DFT results

Calculations on MnLiBr4 (No. 10) with r2SCAN+U+rVV10 yield a Fermi-level DOS projected onto Mn 3d orbitals (per eV per Mn atom) of 0.19 and a Fermi-level DOS projected onto Br 4p orbitals (per eV per Br atom) of 0.19.

With r2SCAN meta-GGA, we obtain for AlZnAg2Sr (No. 44) a Fermi-level DOS projected onto Sr 4d orbitals (per eV per Sr atom) of 0.45, a Fermi-level DOS projected onto Ag 4d orbitals (per eV per Ag atom) of 0.048, a Fermi-level DOS projected onto Zn 3d orbitals (per eV per Zn atom) of 0.009 and a Fermi-level DOS projected onto Al 3p orbitals (per eV per Al atom) of 0.75.

Calculations on Au3KCs3 (No. 12) with r2SCAN meta-GGA yield a Fermi-level DOS projected onto Au 5d orbitals (per eV per Au atom) of 0.007.

Calculations on TiP (No. 194) with r2SCAN meta-GGA yield a Fermi-level DOS projected onto Ti 3d orbitals (per eV per Ti atom) of 0.70 and a Fermi-level DOS projected onto P 3p orbitals (per eV per P atom) of 0.035.

With r2SCAN+rVV10, we obtain for FeHo6Sb2 (No. 189) a Fermi-level DOS projected onto Ho 5d orbitals (per eV per Ho atom) of 0.95, a Fermi-level DOS projected onto Fe 3d orbitals (per eV per Fe atom) of 0.44, a Fermi-level DOS projected onto Sb 5s orbitals (per eV per Sb atom) of 0.012 and a Fermi-level DOS projected onto Sb 5p orbitals (per eV per Sb atom) of 0.12.

Calculations on Ga8Sr3 (No. 71) with r2SCAN meta-GGA yield a Fermi-level DOS projected onto Sr 4d orbitals (per eV per Sr atom) of 0.32, a Fermi-level DOS projected onto Ga 4s orbitals (per eV per Ga atom) of 0.026 and a Fermi-level DOS projected onto Ga 4p orbitals (per eV per Ga atom) of 0.26.

With r2SCAN meta-GGA, we obtain for NiCoTi4 (No. 216) a Fermi-level DOS projected onto Ti 3d orbitals (per eV per Ti atom) of 0.88, a Fermi-level DOS projected onto Co 3d orbitals (per eV per Co atom) of 0.33 and a Fermi-level DOS projected onto Ni 3d orbitals (per eV per Ni atom) of 0.50.

With r2SCAN meta-GGA, we obtain for RhNb6C4 (No. 63) a Fermi-level DOS projected onto Nb 4d orbitals (per eV per Nb atom) of 0.51, a Fermi-level DOS projected onto Rh 4d orbitals (per eV per Rh atom) of 0.60 and a Fermi-level DOS projected onto C 2p orbitals (per eV per C atom) of 0.10.

With r2SCAN meta-GGA, we obtain for Ga3Au2Sr3 (No. 63) a Fermi-level DOS projected onto Sr 4d orbitals (per eV per Sr atom) of 0.55, a Fermi-level DOS projected onto Au 5d orbitals (per eV per Au atom) of 0.11, a Fermi-level DOS projected onto Ga 4s orbitals (per eV per Ga atom) of 0.029 and a Fermi-level DOS projected onto Ga 4p orbitals (per eV per Ga atom) of 1.13.

With r2SCAN meta-GGA, we obtain for Co4Fe3 (No. 166) a Fermi-level DOS projected onto Fe 3d orbitals (per eV per Fe atom) of 0.27 and a Fermi-level DOS projected onto Co 3d orbitals (per eV per Co atom) of 0.45.

Calculations on AuPt2CaO6 (No. 65) with r2SCAN meta-GGA yield a Fermi-level DOS projected onto Ca 3d orbitals (per eV per Ca atom) of 0.030, a Fermi-level DOS projected onto Pt 5d orbitals (per eV per Pt atom) of 0.49, a Fermi-level DOS projected onto Au 5d orbitals (per eV per Au atom) of 0.26 and a Fermi-level DOS projected onto O 2p orbitals (per eV per O atom) of 0.12.

Calculations on Ag3CoPd3O8 (C2/m) with r2SCAN+U yield a Fermi-level DOS projected onto Ag 4d orbitals (per eV per Ag atom) of 0.053, a Fermi-level DOS projected onto Co 3d orbitals (per eV per Co atom) of 0.041, a Fermi-level DOS projected onto Pd 4d orbitals (per eV per Pd atom) of 0.42 and a Fermi-level DOS projected onto O 2p orbitals (per eV per O atom) of 0.17.